When the (100) surface of HfPtSi2 (Pmn21) (8.2 Å film) is calculated with AM05, the density of electronic states g(E) within roughly 0.2 eV on either side of the Fermi level is 0.379 states/eV per atom.

We ran PBE on AlIn3Ga2Te4S4 (Pm, no. 6) and found that its density of electronic states g(E) within roughly 0.4 eV on either side of the Fermi level is 0.186 states/eV per atom.

When a substitutional indium impurity at the germanium site (site 2 of 2) in Hf6Ni16Ge7 (Fm-3m, no. 225) (substituted fraction x = 1/7) is calculated with SevenNet-0 (machine-learned potential), the energy of substitution is 0.88 eV.

When a neutral vacant aluminum site (site 1 of 2) in ScGaAl2O6 (R3, no. 146) (40-atom cell, μi = μi(pure element)) is calculated with SevenNet-l3i5 (machine-learned potential), the E_form is 10.98 eV.

We ran PBE on an ordered RhSi0.5Ge0.5(0 1 0) slab (Pmc21, no. 26) (12.9 Å thick layer) and found that its work function is 4.29 eV.

We ran SevenNet-l3i5 (machine-learned potential) on Sn2Ge7Si3 (P3m1, no. 156) and found that its compression modulus is 57 GPa.

When Sb6STe8 (C2/m, no. 12) is calculated with PBE+D3(BJ), the lattice parameter along the a axis is 21.94 Å, the b-axis length is 4.224 Å, the unit cell dimension c is 10.18 Å, the ρ is 6.462 g cm⁻³, the mean distance to the closest neighbouring atom is 2.986 Å and the ∠(a, c) of the conventional cell is 103.8 degrees.

When the (11-20) surface of α-LiAlO2 (R-3m) (12.7 Å film) is calculated with PBE, the electron affinity (EA) is 2.27 eV.

When B3C6P2N (P1) is calculated with PBEsol, the compression modulus is 293 GPa.

We ran PBEsol on an orthorhombic magnesium germanium nitride(1 0 0) slab (8.3 Å thick layer) and found that its surface energy is 1.74 J/m2.

We ran SCC-DFTB (tight binding) on the (0 0 1) surface plane of silver (Ag) (Fm-3m, no. 225) (10.1 Å thick layer) and found that its density of electronic states g(E) within roughly 0.2 eV on either side of the Fermi level is 0.304 states/eV per atom.

We ran PBEsol on a Hf2TaC3(0 0 1) slab (Immm, no. 71) (14.5 Å thick layer) and found that its density of electronic states g(E) within roughly 0.2 eV on either side of the Fermi level is 0.314 states/eV per atom.

When YAl3P2N2 (Cm, no. 8) is calculated with MACE-MPA-0 (machine-learned potential), the E_form is -0.96 eV/atom.

We ran WC on a (0001) film of Co (about 14 Å thick, with Rh for the outermost Co) and found that its density of electronic states g(E) within roughly 0.2 eV on either side of the Fermi level is 1.126 states/eV per atom, its spin polarisation near the Fermi level is -29.69 % and its largest atomic spin magnetic moment is 1.794 Bohr magnetons.

When a HfNbCN(11-20) slab (R3m, no. 160) (7.9 Å thick layer) is calculated with PBE, the calculated band gap Eg is 0.00 eV.

We ran PBEsol on Nb substituting for Mo (site 1 of 4) in TiMo7 (Cmmm) (14.3% Nb) and found that its density of electronic states g(E) within roughly 0.4 eV on either side of the Fermi level is 0.627 states/eV per atom.

We ran PBE on a nanosheet of TaRhTe4 and found that its lattice parameter along the a axis is 3.781 Å, its b-axis length is 12.65 Å, its mean distance to the closest neighbouring atom is 2.706 Å, its thickness between the outermost atoms is 4.014 Å and its mean bond length at the Te site for 3-fold coordination is 2.754 Å.

We ran PBEsol on neutral boron on the arsenic site in c-boron arsenide (32-atom simulation cell, As-rich chemical potentials) and found that its E_form is 2.52 eV.

We ran PW91 on a substitutional carbon impurity at the arsenic site in WC-type tantalum arsenide (12.5% C doping, +1.5% biaxial strain in the (0001) plane) and found that its density of electronic states g(E) within roughly 0.4 eV on either side of the Fermi level is 0.349 states/eV per atom.

When In4GaPAs4 (Imm2, no. 44) is calculated with PBEsol (remark: without LO-TO splitting), the highest optical phonon frequency at Γ is 310 cm⁻¹.

We ran PBE on NbWCr2N2 (P4mm) and found that its density of electronic states g(E) within roughly 0.2 eV on either side of the Fermi level is 0.399 states/eV per atom.

We ran PET-OMAD-S (machine-learned potential) on WTeMoO9 (P3m1, no. 156) (remark: doubtful: the cell and its end members may not have kept one structure) and found that its excess enthalpy over a mechanical mixture of P-3m1 W2MoO9 and P-3m1 Te2MoO9 is -16.53 meV/atom.

When InGa3Se2S2 (Pm, no. 6) is calculated with PBE+D3(BJ), the volume is 24.4 A^3/atom.

We ran PBE on a nanosheet of TaSeS (remark: doubtful: the cell and its end members may not have kept one structure) and found that its enthalpy of mixing from the two-dimensional end members TaS2 and TaSe2 of the same structure type is -5.233 meV/atom.

When a Si3CGe2(1 0 0) slab (Imm2, no. 44) (3.6 Å thick layer) is calculated with PBEsol, the surface energy is 0.93 J/m2.

When lead fluoride (PbF2) (P212121, no. 19) is calculated with HSEsol, the calculated Eg (direct) is 5.546 eV. When PbF2 (CaF2 type, Fm-3m) is measured, the band gap is 5.0 eV (approximate).

When an AuPdSn2(11-20) slab (P-3m1, no. 164) (8.5 Å thick layer) is calculated with r2SCAN+SOC (remark: doubtful: it includes the strain energy of another functional's geometry), the surface energy is 0.93 J/m2.

We ran r2SCAN on a beta-silicon nitride(0001) slab (7.3 Å thick layer) and found that its electron affinity (EA) is 3.64 eV. In experiments on Si3N4 (amorphous), the electron affinity is 2.1 eV.

When a substitutional aluminum impurity at the tin site in ordered Sn0.5Ge0.5N (Ima2, no. 46) (substituted fraction x = 1/8) is calculated with PBEsol (remark: doubtful), the energy of substitution is -0.63 eV.

We ran RPBE on neutral bromine on the strontium site in strontium bromide (SrBr2) (Pnma, no. 62) (simulation box of 24 atoms) and found that its total spin magnetic moment of the cell is 1 Bohr magnetons and its largest atomic spin magnetic moment is 0.320 Bohr magnetons.

When a nanosheet of InGaSeTe (Cm, no. 8) (number of layers: 1) is calculated with PBE+D3(BJ) (remark: doubtful), the electron affinity (EA) is 4.21 eV.

When the (0001) surface of β-Ge3N4 (P63/m) (7.7 Å film) is calculated with PBE, the ionization potential (IP) is 5.92 eV.